First-principles data

DFT-r2SCAN predicts that Si-site C at the coincidence heterointerface of NiSi2(111) and cubic (3C) SiC(111) with both surfaces terminated by Si (lowest-energy site, one solute atom per 1.13 nm², 9:13 surface unit cell match, twist angle 13.9°, SiC strain 2.9% and 2.9%) (remark: an idealized interface, with no sites tried inside the SiC) has a shortest C-Si distance from the solute of 1.86 Å, a shortest C-Ni distance from the solute of 1.89 Å, a Bader charge of the C solute of -2.35 e and a Voronoi volume of the C solute of 11.3 Å³.
r2SCAN+rVV10 gives C substituting for Si at the coincidence interface of tetragonal MoSi2(110) with bilayer graphene (ground-state site, one solute per 0.71 nm², 4:13 surface-cell ratio, relative rotation 13.9°, graphene under 2.1% and 1.8% strain) (remark: an idealized interface, with no sites tried inside the graphene) a shortest C-Si distance from the solute of 1.85 Å, a shortest C-Mo distance from the solute of 2.12 Å, a Bader charge of the C solute of -1.67 e and a Voronoi volume of the C solute of 14.9 Å³.